Formula, Space group, System, Theory, Remark, Result
an isolated pair of neutral Ti and Y atoms, -, "lowest electronic state found, spin-unrestricted", scalar-relativistic r2SCAN, -, ⟨S²⟩(R = 2 Å) 8.85; ⟨S²⟩(R = 2.2 Å) 9.04
"fluorinated monoclinic HfO2(001), with 7.6 bridging F per nm²", -, "recoil ejection of HfF from the surface, kick along the outward normal to the group HfF as a whole with ligands that it shared with its neighbours, which has 4 Hf-O, 1 Hf-F and 1 F-Hf bonds to the surface and whose Hf lies 1.13 Å below the highest atom, 1.06 nm² cell at 0 K, one trajectory after a recoil of 14.26 eV", r2SCAN molecular dynamics, "may be off, as the trajectory didn't conserve energy well", restoring force on HfF at 15.18 fs 6.07 eV/Å; restoring force on HfF at 31.57 fs 4.68 eV/Å; restoring force on HfF at 49.51 fs 4.30 eV/Å; restoring force on HfF at 69.26 fs 6.26 eV/Å; restoring force on HfF at 98.45 fs 2.40 eV/Å; restoring force on HfF at 137.65 fs 1.35 eV/Å
decomposition of surface-bound CH2C(C)C(CH)CH2 to surface-bound CH2C(C)C(C)CH2 and hydrogen adatom on Ru(10-15), -, -, optB88-vdW//rev-vdW-DF2, not checked against measurements, reaction energy at infinite separation of the adsorbed species -0.33 eV
CsCl-type NiAl Σ3 (111)[1-10] symmetric tilt boundary with S replacing Al, -, 1.76 solute atoms per nm², r2SCAN, -, "shortest sulfur-nickel distance 2.20 Å; Bader charge on the sulfur solute -0.76 e; Δδn (normal expansion, relative to clean GB) 0.02 Å"
wurtzite GaN, P63mc, "B on Ga's site, neutral, 1e20 defects/cm³", PBEsol (partly with r2SCAN force constants) + T-matrix and Boltzmann transport, "the same calculation in r2SCAN missed its lab check; from a small supercell, whose images affect the defect strongly", average phonon-defect scattering rate at 1 THz due to force-constant changes only 0.020 ns⁻¹; average phonon-defect scattering rate at 1.5 THz due to force-constant changes only 0.10 ns⁻¹; average phonon-defect scattering rate at 2 THz due to force-constant changes only 0.36 ns⁻¹; average phonon-defect scattering rate at 3 THz due to force-constant changes only 2.2 ns⁻¹; average phonon-defect scattering rate at 4 THz due to force-constant changes only 11 ns⁻¹; average phonon-defect scattering rate at 6 THz due to force-constant changes only 41 ns⁻¹
pristine (0001) facet of α-phase Al2O3, -, "surface Al atom (bonded to 3 O, and to N of the adsorbate; 0.5 Å above the adsorbate-free surface's top heavy atom) beside reacted Ta(NMe2)5 (split into C8H24N4Ta (on Al and O) and C2H6N (on Al)), coverage 0.73 per nm²", r2SCAN+rVV10, other products may be lower, min. Al-O bond distance 1.75 Å; distance from Al to its farthest bonded O neighbor 1.78 Å; substrate–adsorbate bond distance d(Al–N) 1.84 Å
Al3Pd2, #164, native aluminum interstitial, r2SCAN + transition-state theory with r2SCAN vibrations, this method missed its lab check on diffusion in compounds, "lg D of the migrating defect in the [001] direction (c axis), D in cm² s⁻¹, 300 °C -7.2"
bare Ru(0001) versus α-cristobalite SiO2(101) with 4.9 Si-H per nm², -, "initial uptake of tricarbonyl(trimethylenemethane)ruthenium after the inhibitor (dimethylamino)trimethylsilane (100 Pa; a full layer wherever it stays), precursor at 10 Pa", transition-state theory on r2SCAN+rVV10 (no better than guessing on published processes), "this method missed its lab check on sticking probabilities; first steps on ideal surfaces, not a film's selectivity; this approach missed its lab check on selectivity; uptake on H-terminated cristobalite may be too high; uptake on Ru(0001) is rough", log10 of the uptake rate on Ru(0001) over that on H-terminated cristobalite (150 °C) 7.0; log10 of the uptake rate on Ru(0001) over that on H-terminated cristobalite (250 °C) 5.2; log10 of the uptake rate on Ru(0001) over that on H-terminated cristobalite (350 °C) 4.0
tetragonal (P42/nmc) Hf0.5Zr0.5O2 with Y on 6.25% of the cation sites and compensating vacancies on 1.56% of the O sites, -, "clamped to the polar phase's (001) plane at -1% biaxial strain, in its own lowest orientation, one quasi-random Hf15Zr15Y2O63 cell", r2SCAN+rVV10, this method missed its lab check, "average clamped static dielectric constant 43.2; static ε^S33 in the film frame, with the fourfold axis in the film plane 56.3; smallest principal component of the clamped static dielectric tensor 20.0; intermediate principal value of the clamped static dielectric tensor 51.0; highest principal static k value at fixed strain 58.7"
ZrN, #225, "Mn in solid solution, rich limits set by the pure elements or spontaneous vacancies, ignoring other compounds", RPBE on r2SCAN geometries, the same calculation in r2SCAN missed its lab check, "activation energy for N-vacancy-mediated diffusion at equilibrium under Zr-rich conditions, referenced to the most stable site 3.61 eV; activation energy for N-vacancy-mediated diffusion at equilibrium under N-rich conditions, referenced to the most stable site 9.52 eV"
gas-phase reaction WO2Br2 + NH3 → WO2Br(NH2) + HBr, -, -, transition-state theory on ωB97M(2)//PBE0-D3(BJ), not checked against measurements; the barrier from the reactants' complex may be much higher, log10 of the pseudo-first-order rate constant in s⁻¹ at 100 Pa of co-reactant and 200 °C -5.4; log10 of the pseudo-first-order rate constant in s⁻¹ at 100 Pa of co-reactant and 300 °C -4.0; log10 of the pseudo-first-order rate constant in s⁻¹ at 100 Pa of co-reactant and 400 °C -3.0
amorphous In-Ga-Zn oxide (In:Ga:Zn = 1:3:6), -, "O atom (bonded to 2 Ga and 1 Zn; 3.04 Å from the defect) at an O vacancy holding two H (charge 0; as two H on metals; the missing O was bonded to 1 Ga and 3 Zn; nearest metals Ga at 1.9 Å, Zn at 2.0 Å, Zn at 2.0 Å, Zn at 2.3 Å and Ga at 3.4 Å)", LAK on r2SCAN geometries, such values missed their lab check; a learned potential made the glass, ¹⁷O NMR quadrupolar coupling parameter C_Q 4.55 MHz
layer of (100)-oriented o-Hf0.5Zr0.5O2 with an amorphous SiO2 underlayer, -, Zr atom (bonded to 1 H at 1.97 Å and 7 O at 2.03 to 2.38 Å; bonded to the added H; 1.0 Å into the orthorhombic Hf0.5Zr0.5O2 from the interface) at interstitial H (charge -1; 1.1 Å into the orthorhombic Hf0.5Zr0.5O2 from the interface) in a stack, PBEsol ΔSCF on HSE06 geometries, atoms' shifts narrowly missed their lab check; one small model of the interface; the alloy is an ordered stand-in, "Zr 3d core-level shift relative to the same atom in the defect-free structure -0.65 eV; Zr 3d initial-state shift referenced to the same atom without the defect -0.51 eV; screening part of the defect-induced Zr 3d core-level shift (same atom, with vs. without the defect) -0.14 eV"
clean TiN (100) facet, -, "reaction [C2H3O2]* + Ru(C6H6)(chd) → [C2H3O2]Ru(C6H6)* + chd (Ru(C6H6)(chd) = (benzene)(1,3-cyclohexadiene)ruthenium) at a full inhibitor layer of acetic acid (bound by AcOH → C2H3O2* + ½ H2; 5.6 per nm²), less one molecule per cell,, 1.78 nm² cell, gas at 10 Pa", transition-state theory on optB88-vdW//r2SCAN+rVV10, "not checked against measurements; from a constrained structure, not a true saddle; its electronic state is in doubt; with estimated vibrations", log10 of the rate constant from the adsorbed state in s⁻¹ at 250 °C -26.0
the reaction H2O* → OH* + H* on Al-terminated Al3Ti(110), -, -, harmonic transition-state theory on optB88-vdW//rev-vdW-DF2, the same calculation in rev-vdW-DF2 missed its lab check on barriers, log10 of the rate constant of the forward reaction in s⁻¹ at 200 °C 8.2; log10 of the rate constant of the forward reaction in s⁻¹ at 300 °C 8.9; log10 of the rate constant of the forward reaction in s⁻¹ at 400 °C 9.4; base-10 logarithm of the per-site reverse rate constant in s⁻¹ at 300 °C and unit coverages 0.5; base-10 logarithm of the reactive sticking coefficient at 300 °C -2.1
"aqueous Ge(GeH3)2(OH)-SiH3 + HF2⁻ reaction (Ge–Si cleavage, SiGe cluster model)", -, "3 further explicit waters, etchant at 1 mol/L, an alternative to the lowest path found, associative path", r2SCAN-D4/SMD//B3LYP-D4, this method missed its lab check; ωB97M-V's barriers for Ge and SiGe are far above those from measured etch rates, largest free energy barrier at 25 °C measured from the reactants or any preceding minimum 148.5 kJ mol⁻¹
3C-SiC, #216, "lanthanum incorporated on the carbon sublattice, charge +3, La relaxed off the site, no free-carrier scattering", r2SCAN + T-matrix and Boltzmann transport, this method missed its lab check on dopants that give free carriers; the defect's scattering is probably a little low; may not be converged in the phonon mesh, critical defect concentration for a 10% drop in κL at 300 K 1.4e+18 cm⁻³; critical defect concentration for a 50% drop in κL at 300 K 2.3e+19 cm⁻³
AlHCl/W(110), -, -, RPBE//rev-vdW-DF2, the same calculation in rev-vdW-DF2 missed its lab check, formation energy referenced to solid aluminum and HCl gas -2.65 eV
"aqueous conversion of [Co(C5H7O2)(H2O)4]²⁺ (octahedral, quintet, ligand bound by 2 carbonyl O) to [Co(C5H7O2)(H2O)4]²⁺ (octahedral, singlet, ligand bound by 2 carbonyl O)", -, "ligand, in any protonation state: acetylacetonate", r2SCAN-D4/SMD//B3LYP-D4 with no outer waters, "not checked against measurements; a ligand is largely a radical, so the oxidation state is only formal", ΔG°(25 °C) -36.1 kJ mol⁻¹
hydroxylated m-ZrO2(-111) with 4.5 bridging OH/nm², -, "reaction [C6H5N]H* + HfCl4 → [C6H5N]HfCl3* + HCl at a full inhibitor layer of aniline (bound by aniline + OH* → C6H6N* + H2O; 2.3 per nm²), 1.33 nm² cell, gas at 10 Pa", transition-state theory on ωB97M-V//r2SCAN+rVV10, "not checked against measurements; a higher saddle may lie on the way; from a constrained structure, not a true saddle; the true top may be higher; with estimated vibrations", "log10 of the site-normalised net rate (s⁻¹) at 150 °C, parallel reactions not considered -4.4; log10 of the site-normalised net rate (s⁻¹) at 250 °C, parallel reactions not considered -1.1; log10 of the site-normalised net rate (s⁻¹) at 350 °C, parallel reactions not considered 1.2"
reduced-density amorphous InGaZnO4 (ρ = 5.24 g cm⁻³), -, "Ga atom (bonded to 4 O; 3.22 Å from the defect) at an O vacancy (charge 0; the missing O was bonded to 2 In and 1 Zn; nearest metals In at 1.6 Å, In at 1.7 Å, Zn at 2.2 Å, Ga at 3.2 Å and Zn at 3.3 Å)", HSE06 on r2SCAN geometries, such values missed their lab check; a learned potential made the glass, NQCC C_Q for Ga-71 26.9 MHz
amorphous In-Ga-Zn oxide (In:Ga:Zn = 2:3:1), -, "Ga atom (neighbours O at 1.96, 1.97, 2.00 and 2.04 Å; H at 1.63 and 1.78 Å; nearest metal Ga at 2.93 Å; 1.63 Å from the defect) at an O vacancy holding two H (charge 0; as two H on metals; the missing O was bonded to 1 In and 2 Ga; nearest metals Ga at 1.8 Å, In at 2.1 Å, Ga at 2.5 Å, Zn at 3.3 Å and Ga at 3.4 Å)", r2SCAN ΔSCF, not checked against measurements; a learned potential made the glass, ΔBE(Ga 2p) relative to the Ga mean in the defect-free film -0.57 eV
"H2O2 on the dehydroxylated, siloxane-bridged α-quartz SiO2(0001) surface", -, "coverage 0.70 per nm², intact", r2SCAN+rVV10, -, net QTAIM charge of the adsorbate -0.01 e; vacuum level shift upon adsorption 0.13 eV
amorphous indium gallium zinc oxide with an atomic ratio of In:Ga:Zn = 1:1:4, -, "O atom (bonded to 3 In and 1 Zn; 2.83 Å from the defect) at an O vacancy (charge 0; the missing O was bonded to 1 In and 3 Zn; nearest metals Zn at 1.5 Å, Zn at 1.7 Å, In at 1.9 Å, Zn at 2.5 Å and Zn at 3.6 Å)", r2SCAN, not checked against measurements; a learned potential made the glass; with the core hole its sign may differ, "O 1s XPS binding energy shift (initial-state approximation) referenced to the mean of all O sites in the defect-free film 0.13 eV; O 1s BE shift (initial state only, same atom, defective minus pristine) 0.11 eV"
MnP-type PdGe, -, axes b < a < c, r2SCAN + Boltzmann transport with electron-phonon scattering, this method missed its lab check, "a-axis phonon-limited resistivity at 295 K 13.4 μΩ·cm; phonon-limited electrical resistivity along b at 295 K 14.1 μΩ·cm; ρc(295 K), phonon-limited 16.7 μΩ·cm; electron-phonon resistivity ρe-ph at 295 K (inverse of the orientationally averaged conductivity) 14.6 μΩ·cm; phonon-limited electron mean free path at 295 K, calculated as ρλ divided by the phonon-limited resistivity 10.5 nm"
transformation of CH3C(O)OOH plus Si(OH)(PH2)(SiH3)2 into CH3COOH plus Si(OH)(PH2)(SiH3)(OSiH3) under aqueous conditions, -, "undissociated molecules at 1 mol/L in pure water, no explicit solvent", LC-ωPBE-D3(BJ)/SMD//B3LYP-D4, checked against only a few measurements, Gibbs free energy of reaction at 25 °C -518.4 kJ mol⁻¹
gas-phase dissociative ionization e⁻ + ZrCl2(NEt2) → ZrCl(NEt2) + Cl⁺ + 2 e⁻, -, -, ωB97M-V//ωB97X-D3(BJ), not checked against measurements; a ground state's spin is unsure, thermochemical threshold at 0 K 18.45 eV
decomposition of adsorbed CCC to adsorbed C2 and adsorbed atomic carbon on Ni/Si-terminated NiSi(111), -, -, harmonic transition-state theory on optB88-vdW//rev-vdW-DF2, the same calculation in rev-vdW-DF2 missed its lab check on barriers; the surface itself rearranges; a much lower path may exist, base-10 logarithm of the per-site reverse rate constant in s⁻¹ at 300 °C and unit coverages -2.6
ZrO2:Ge (3.12 cat%) in the monoclinic P21/c phase, -, "stress-free, one quasi-random Zr31GeO64 cell", r2SCAN+rVV10, -, monoclinic angle 99.0 °; cell volume normalized per cation site 34.99 Å^3
AlRu, #221, "unsupported 1.04-nm-thick nanosheet with (100) faces, made, 7 atomic layers, both faces Al-terminated, with 5.6 H atoms/nm² adsorbed in an ordered layer on the top face, 300 K, current along [011]", RPBE on rescaled r2SCAN geometries, not checked against measurements, conductance per unit width in the ballistic limit 10.8 G₀/nm; area-specific ballistic conductance G_bal/A 0.788 ×10¹⁵ S/m²; conductance per unit cross section relative to bulk in the ballistic limit 0.594; conductivity relative to bulk at the same constant relaxation time 0.507; ballistic conductance relative to the clean film along the same crystal direction 1.09
AlPt, #198, "random distribution of Al on the Pt sublattice, 6.2 per 100 lattice sites, or 12% of the Pt sites", r2SCAN on PBEsol geometries, -, approximate relative contribution of aluminum to the PDOS at EF 17 %; approximate relative contribution of platinum to the PDOS at EF 83 %
fragmentation of a free TiI molecule into atomic titanium and the I⁻ anion upon electron capture, -, -, ωB97M-V//ωB97X-D3(BJ), not checked against measurements; a ground state's spin is unsure, thermochemical threshold at 0 K -0.08 eV